First-principles data

DFT (r2SCAN) run on orthorhombic Ge2Te2S [No. 36], (100)-oriented surface, 5.8 Å film (remark: doubtful: it includes the strain energy of another functional's geometry) finished: surface energy = 0.27 J/m²
SevenNet-0 (machine-learned potential) run on tetragonal TaPdZn2 [No. 123], (110)-oriented surface, 6.1 Å film finished: surface energy = 1.64 J/m²
DFT (PBEsol) run on tetragonal Rh3PtAl4 [No. 123], (110)-oriented surface, 4.1 Å film finished: surface energy = 2.05 J/m²
DFT (PBEsol) run on Sr2ZnNBi [P21/m], (010) surface, 4.2 Å film finished: surface energy = 0.61 J/m²
SevenNet-0 (machine-learned potential) run on orthorhombic Ba2SnBi2 [No. 71], (001)-oriented surface, 5.1 Å film finished: surface energy = 0.41 J/m²
HISS run on tetragonal Zr2NbPd [No. 123], (110)-oriented surface, 7.1 Å film (remark: doubtful: it includes the strain energy of another functional's geometry) finished: surface energy = 2.07 J/m²
hybrid DFT (HSE06) run on orthorhombic MgSc2In [No. 47], (110)-oriented surface, 10.3 Å film (remark: doubtful: it includes the strain energy of another functional's geometry) finished: surface energy = 1.18 J/m²
PET-OMAD-S (machine-learned potential) run on hcp Ca [No. 194], (0001)-oriented surface, 9.6 Å film finished: surface energy = 0.41 J/m²
PET-OMat-S (machine-learned potential) run on hexagonal CaCuIn [No. 189], (10-10)-oriented surface, 19.1 Å film finished: surface energy = 0.78 J/m²
r2SCAN+SOC run on Sc6In2N [Fm-3m], (111) surface, 20.6 Å film (remark: doubtful: it includes the strain energy of another functional's geometry) finished: surface energy = 1.29 J/m²
DFT (LDA) run on tetragonal NbGa [No. 141], (101)-oriented surface, 10.7 Å film (remark: doubtful: it includes the strain energy of another functional's geometry) finished: surface energy = 2.65 J/m²
rMS-RPBEl run on tetragonal Mn2Al [No. 139], (101)-oriented surface, 10.5 Å film (remark: doubtful: it includes the strain energy of another functional's geometry) finished: surface energy = 3.17 J/m²
DFT (PBEsol) run on hexagonal K2NaBi [No. 194], (10-10)-oriented surface, 4.9 Å film finished: surface energy = 0.28 J/m²
r2SCAN+SOC run on Zr4PtCu [I422], (100) surface, 13.3 Å film (remark: doubtful: it includes the strain energy of another functional's geometry) finished: surface energy = 1.91 J/m²
PET-MAD-S 1.6 (machine-learned potential) run on monoclinic MoIr5 [No. 12], (010)-oriented surface, 7.7 Å film finished: surface energy = 3.21 J/m²
hybrid DFT (HSE06) run on monoclinic Ti3Pd7 [No. 12], (100)-oriented surface, 20.6 Å film (remark: doubtful: it includes the strain energy of another functional's geometry) finished: surface energy = 1.94 J/m²
DFT (PBEsol) run on cubic Ti6Ga2O [No. 225], (111)-oriented surface, 9.3 Å film finished: surface energy = 2.40 J/m²
hybrid DFT (HSE06) run on hexagonal Sc3RhNi2Sn3 [No. 189], (10-10)-oriented surface, 18.8 Å film (remark: doubtful: it includes the strain energy of another functional's geometry) finished: surface energy = 1.59 J/m²
DFT (r2SCAN) run on ilmenite CoTiO3, (0001)-oriented surface, 4.6 Å film (remark: doubtful: it includes the strain energy of another functional's geometry) finished: surface energy = 1.18 J/m²
DFT (PBEsol) run on tetragonal CaZn3Ga [No. 107], (100)-oriented surface, 6.3 Å film finished: surface energy = 1.07 J/m²
DFT (r2SCAN) run on Ti6RhCu [I4/mmm], (100) surface, 4.3 Å film finished: surface energy = 1.90 J/m²
hybrid DFT (HSE06) run on tetragonal IrNi3 [No. 123], (110)-oriented surface, 5.5 Å film (remark: doubtful: it includes the strain energy of another functional's geometry) finished: surface energy = 1.88 J/m²
DFT (LDA) run on trigonal KNaCd2Sb2 [No. 164], (11-20)-oriented surface, 7.2 Å film (remark: doubtful: it includes the strain energy of another functional's geometry) finished: surface energy = 0.47 J/m²
MEAM (force field) run on NiCu3 [I4/mmm], (100) surface, 3.6 Å film finished: surface energy = 1.44 J/m²
HISS run on PdCu5Zn6 [Cmmm], (010) surface, 11.4 Å film (remark: doubtful: it includes the strain energy of another functional's geometry) finished: surface energy = 1.39 J/m²
MACE-MPA-0 (machine-learned potential) run on monoclinic V4Mo5 [No. 12], (110)-oriented surface, 14.9 Å film finished: surface energy = 3.23 J/m²
DFT (LDA) run on cubic ZrCd3 [No. 221], (111)-oriented surface, 10.0 Å film (remark: doubtful: it includes the strain energy of another functional's geometry) finished: surface energy = 1.28 J/m²
PET-OMat-S (machine-learned potential) run on monoclinic ZrTiMo2C4 [No. 12], (010)-oriented surface, 6.2 Å film finished: surface energy = 2.65 J/m²
hybrid DFT (HSE06) run on hexagonal Ti3Mo3Ge2Si [No. 189], (10-10)-oriented surface, 12.0 Å film (remark: doubtful: it includes the strain energy of another functional's geometry) finished: surface energy = 2.25 J/m²
DFT (PBEsol) run on monoclinic Sc2Al3Ge2 [No. 12], (100)-oriented surface, 4.8 Å film finished: surface energy = 1.33 J/m²
optB88-vdW run on Pd3S2 [R32], (10-11) surface, 8.7 Å film (remark: doubtful: it includes the strain energy of another functional's geometry) finished: surface energy = 0.75 J/m²
MACE-MPA-0 (machine-learned potential) run on tetragonal Y4BiTe3 [No. 139], (100)-oriented surface, 15.3 Å film finished: surface energy = 0.32 J/m²